{"formula": "H interstitial near the amorphous Al2O3/amorphous InGaZnO4 interface", "case": "within amorphous InGaZnO4, 1.7 Å off interface 1, attached to 1 O in charge state q = +1, to 1 Ga and 1 In in charge state q = -1", "xc": "HISS", "remark": "one site in one model; shallow levels aren't counted", "stable charge across the gap of amorphous InGaZnO4 [e]": 1}
{"formula": "a free-standing (010) film of 6 cation layers cut from monoclinic (P21/c) ZrO2", "case": "in-plane lattice relaxed, with areas as cut, bare", "xc": "r2SCAN+rVV10", "remark": "not checked against measurements", "mean bond length in cation layer 1 (counted from the surface, mean of both faces) [Å]": 2.082, "mean bond length in cation layer 2 (counted from the surface, mean of both faces) [Å]": 2.137, "mean bond length in cation layer 3 (counted from the surface, mean of both faces) [Å]": 2.131}
{"formula": "gas-phase ion-pair formation e⁻ + benzotriazole → C6H4N3⁺ (SMILES c1ccc2c(c1)[N]N=N2) + H⁻ + e⁻", "xc": "r2SCAN-D4//ωB97X-D3(BJ)", "remark": "not checked against measurements; a ground state's spin is unsure", "thermochemical threshold energy at 0 K [eV]": 12.87}
{"formula": "gas-phase reaction between SnCl4 and CH3 yielding SnCl3 and CH3Cl by abstraction", "xc": "ωB97M-V//ωB97X-D3(BJ)", "remark": "this method missed its lab check on activation energies", "activation enthalpy at 298 K (from separated reactants, doublet path) [kJ/mol]": 50.8}
{"formula": "Si–O bond cleavage in Si(OH)3-OHf(OH)3 (hafnium silicate cluster model) by HF in aqueous solution", "case": "3 additional explicit H₂O, etchant at 1 mol L⁻¹, associative reaction path", "xc": "ωB97M-V/SMD//B3LYP-D4", "remark": "this method missed its lab check; the metal has fewer neighbors than in many solids, so may react far more easily than its film; the metal may hold too few waters; forms with a further bridge, which can be much lower, were left out", "gas-phase electronic part of the Gibbs energy barrier at 25 °C [kJ/mol]": -9.0, "continuum solvation part of the Gibbs energy barrier at 25 °C [kJ/mol]": 69.0, "zero-point part of the Gibbs energy barrier at 25 °C [kJ/mol]": -4.9, "thermal enthalpy part of the Gibbs energy barrier at 25 °C [kJ/mol]": -7.1, "entropic (-TΔS) part of the Gibbs energy barrier at 25 °C [kJ/mol]": 15.6}
{"formula": "RuSiTa", "sg": "No. 46", "case": "r2SCAN-optimized geometry with lattice parameters c < a < b", "xc": "r2SCAN + Boltzmann transport with a constant relaxation time", "remark": "this method missed its lab check on Hall coefficients for a constant mean free path; so anisotropic that a polycrystal's value can lie far from the mean", "ordinary weak-field Hall coefficient at 295 K (negative if electron-like) (field along a) [×10⁻¹⁰ m³/C]": -13.8, "ordinary weak-field Hall coefficient at 295 K (negative if electron-like) (field along b) [×10⁻¹⁰ m³/C]": -5.70, "ordinary weak-field Hall coefficient at 295 K (negative if electron-like) (field along c) [×10⁻¹⁰ m³/C]": 0.017, "ordinary weak-field Hall coefficient at 295 K (negative if electron-like) (averaged over directions) [×10⁻¹⁰ m³/C]": -6.50}
{"formula": "hydroxylated m-HfO2(-111) slab with 2.3 singly coordinated and 2.3 bridge-bonded OH groups per nm² of surface", "case": "surface O atom (bonded to 3 Hf, and to Ru of the adsorbate; 1.4 Å below the adsorbate-free surface's top heavy atom; one of 2 alike) beside the adsorbed product of the step O-H* + Ru(EtCp)2 → O-Ru(EtCp)* + EtCpH, coverage = 0.76/nm2", "xc": "PBEsol ΔSCF on r2SCAN+rVV10 geometries", "remark": "its lab check passed, but had no case like this; the product may have lower forms", "core-level O 1s binding energy (from the vacuum level of the adsorbate-free surface, calibrated to one measured line) [eV]": 535.30, "core-level O 1s binding-energy shift (relative to the substrate's own line) [eV]": -0.05}
{"formula": "otherwise H-covered Si0.5Ge0.5(001)-2×1", "case": "reaction SiH2Cl2(g) → SiH2Cl* + Cl* (dissociative adsorption) at the two atoms of one dimer (bare Si and bare Si), 2.46 nm² cell", "xc": "transition-state theory on HSE06-D3(BJ)//r2SCAN+rVV10", "remark": "r2SCAN+rVV10 missed its lab check on barriers; one random arrangement of the alloy", "log10 of the rate constant of crossing the barrier in s⁻¹ (from the adsorbed state, 800 °C)": 11.2, "log10 of the rate constant of crossing the barrier in s⁻¹ (from the adsorbed state, 1000 °C)": 11.3}
{"formula": "cluster of 6 Pd atoms on the clean β-Mo2N(001) surface", "case": "not reacted with the substrate", "xc": "DFT-PBEsol", "remark": "the same calculation in r2SCAN+rVV10 missed its lab check", "energy of the heaped or upright form less the flat-lying form [eV]": 1.00}
{"formula": "α-Al2O3", "sg": "No. 167", "case": "complex formed by H at an interstitial site and the O vacancy, lowest-energy structure taken separately for each charge", "xc": "DFT (r2SCAN)", "remark": "not checked against measurements", "lowest principal value of the elastic dipole (positive if it expands the crystal) (charge -1, Fermi level at the valence band top) [eV]": -3.8, "middle principal value of the elastic dipole (positive if it expands the crystal) (charge -1, Fermi level at the valence band top) [eV]": 6.7, "highest principal value of the elastic dipole (positive if it expands the crystal) (charge -1, Fermi level at the valence band top) [eV]": 20.1}
{"formula": "gas-phase reaction Al(CH3CH(CH3)O)Cl2 → Al(CH3)Cl2 + CH3CHO", "xc": "transition-state theory on ωB97M(2)//PBE0-D3(BJ) with Lindemann falloff", "remark": "the same calculation in ωB97M-V missed its lab check on main-group rates; the saddle lies below the separated products", "log10 of the rate constant in s⁻¹ (300 °C, in 100 Pa of N2)": -0.1}
{"formula": "phosphosilicate glass (PSG) with P:Si = 1:8 (Si32P4O74 model)", "case": "reaction Si-O + HBr → Si-Br + H-O of one molecule with one Si-O bond, reactant state with the molecule at the site, one scissile bond of 1.63 Å picked for a low-energy TS, attacked Si centre bearing 4 O, departing O bearing 2 Si at 127° to the scissile bond", "xc": "r2SCAN+rVV10", "remark": "the glass is a bond-switching model", "Bader charge of the attacked Si [e]": 3.27, "Bader charge of the leaving O [e]": -1.63, "Bader charge of the molecule's Br [e]": -0.18, "Bader charge of the transferred H [e]": 0.19}
{"formula": "Mo(110) at a terrace loading of 3.6 F/nm²", "case": "etch step *MoOF + *F → MoOF2(g) (the Mo is an adatom, and takes F from the terrace), periodic surface cell, 1.12 nm² in area", "xc": "r2SCAN+rVV10", "Mo-F distance at the transition state (a bond that the reaction forms) [Å]": 2.63, "Mo-F distance at the transition state (a bond that the reaction breaks, shortest of 3) [Å]": 1.99, "Mo-F distance at the transition state (a bond that the reaction breaks, longest of 3) [Å]": 3.54, "lower bound on the transition state's imaginary frequency [cm-1]": 102}
{"formula": "bixbyite In2O3", "sg": "No. 206", "case": "Ca incorporated on the In sublattice, charge 0, spin 1/2, on the In site with 6 O at a mean 2.18 Å, about C1 symmetry, nucleus: In with 5 O at 2.08 to 2.21 Å, 2.53 Å from the atom with the most spin", "xc": "hybrid DFT (HSE06)", "remark": "a lower, rearranged state exists", "quadrupole coupling eQVzz/h of ¹¹⁵In [MHz]": 114, "field-gradient asymmetry η": 0.36, "net spin on the atom (in its Voronoi cell) [electrons]": -0.007, "net s spin on the atom (in its PAW sphere) [electrons]": -0.009, "net p spin on the atom (in its PAW sphere) [electrons]": -0.009, "net d spin on the atom (in its PAW sphere) [electrons]": 0.007}
{"formula": "amorphous indium gallium zinc oxide with an atomic ratio of In:Ga:Zn = 5:1:3", "case": "O atom (bonded to 1 In, 1 Ga and 1 Zn; 3.51 Å from the defect) at an O vacancy (charge +2; the missing O was bonded to 4 In; nearest metals In at 2.1 Å, In at 2.4 Å, In at 2.5 Å, In at 2.6 Å and Zn at 3.7 Å)", "xc": "DFT (r2SCAN)", "remark": "not checked against measurements; a learned potential made the glass; without the cell's charged background, about 0.2 eV higher per unit of positive charge; with the core hole its sign may differ", "initial-state O 1s binding-energy shift (relative to its element's mean in the defect-free film) [eV]": 0.23, "initial-state O 1s binding-energy shift (relative to the same atom without the defect) [eV]": 0.31}
{"formula": "gaseous SeHI⁻", "case": "doublet, anion of: hydridoiodoselenium", "xc": "ωB97X-D3(BJ)", "zero-point energy [eV]": 0.186}
{"formula": "gaseous Rh(OMe)2", "case": "name: dimethoxorhodium", "xc": "ωB97M-V without VV10//ωB97X-D3(BJ)", "dipole moment [D]": 0.00}
{"formula": "amorphous SiO2 film surface with an areal OH density of 4.1/nm²", "case": "reaction O-H* + Ru(acac)3 → O-Ru(acac)2* + Hacac (Ru(acac)3 = tris(acetylacetonato)ruthenium) at a full inhibitor layer of bis(dimethylamino)dimethylsilane (bound by SiMe2(NMe2)2 + H* → SiC4H12N* + C2H7N; 2.1 per nm²), surface cell area 1.45 nm², p = 10 Pa", "xc": "transition-state theory on rev-vdW-DF2//r2SCAN+rVV10", "remark": "not checked against measurements; one patch of a glass that a learned potential made; the slab has a lower form; with estimated vibrations", "log10 of the reverse rate constant in s⁻¹ (250 °C)": 7.1, "log10 of the reaction probability per collision (250 °C)": -34.5}
{"formula": "the aqueous equilibrium [ReO2(O2)(OH)(H2O)] ⇌ [ReO3(O2)]⁻ + H2O + H⁺", "case": "ligand, in any protonation state: peroxide", "xc": "ωB97M-V/C-PCM//B3LYP-D4 with no outer waters and a literature proton hydration energy", "remark": "the same calculation in ωB97M-V/SMD missed its lab check", "pKa at 25 °C": -9.3}
{"formula": "the transition state for diffusion of O into the Si-terminated tetragonal WSi2(112) surface", "case": "1.2 O atoms/nm², between its most stable site up to 2.15 Å deep and that 2.15 to 4.3 Å deep", "xc": "rev-vdW-DF2", "vibrational frequency of O in the fixed host (lower of two modes across the path) [cm⁻¹]": 426, "vibrational frequency of O in the fixed host (higher of two modes across the path) [cm⁻¹]": 623}
{"formula": "InGaZnO4 quenched into the amorphous state at 3 K ps⁻¹", "case": "Ga atom (neighbours O at 1.82, 1.83, 1.84 and 1.86 Å; nearest metal Ga at 3.04 Å; 2.51 Å from the defect) at interstitial H (charge 0; as H on metal; nearest metals Zn at 1.7 Å, In at 2.4 Å, Ga at 2.5 Å, Ga at 2.6 Å and In at 3.0 Å)", "xc": "HSE06 on r2SCAN geometries", "remark": "a learned potential made the glass; this form is never the stable one in HSE06", "net s spin on the atom (in its PAW sphere) [electrons]": -0.001, "net p spin on the atom (in its PAW sphere) [electrons]": -0.003, "net d spin on the atom (in its PAW sphere) [electrons]": -0.001}
{"formula": "aqueous oxidation of the Si-C bond of SiF3-CH3 (a cluster model of a low-k organosilicate) by HO2⁻", "case": "multistep oxidation in 1 M etchant with 3 extra explicit solvent waters", "xc": "r2SCAN-D4/SMD//B3LYP-D4", "remark": "this method missed its lab check; B3LYP-D4 and ωB97M-V disagree, so the saddle may be misplaced", "Gibbs energy barrier at 25 °C (largest rise from the reactants or any minimum reached first, even off the path) [kJ/mol]": 63.6, "log10 of the Eyring rate per bond in s⁻¹ (25 °C, 1 mol/L of etchant)": 1.7}
{"formula": "amorphous Si3N4 with 4.3 NH2 and 4.3 NH per nm²", "case": "surface N atom (bonded to 2 H and Si, and to In of the adsorbate; 0.9 Å below the adsorbate-free surface's top heavy atom) beside intact adsorbed InMe3, coverage 0.86 per nm²", "xc": "r2SCAN+rVV10", "remark": "one small patch, and a learned potential made the glass; the surface is metastable, as it has a lower form; at best metastable, as a reacted form is lower", "bond length N-H [Å]": 1.02, "bond length N-Si [Å]": 1.79, "bond length N-In (to the adsorbate) [Å]": 2.38}
{"formula": "Si", "sg": "No. 227", "case": "interstitial potassium at an extrinsic stacking fault (ESF) on the (111) plane, defect charge +1, most favorable bulk site taken as zero", "xc": "r2SCAN (VASP)", "remark": "not checked against measurements", "site energy (0.4 Å from the fault's middle, beside 10 Si) [eV]": -0.003, "site energy (3.1 Å from the fault's middle, beside 6 Si) [eV]": -1.603, "site energy (5.9 Å from the fault's middle, beside 10 Si) [eV]": -0.004, "site energy (14.5 Å from the fault's middle, beside 2 Si) [eV]": 0.488}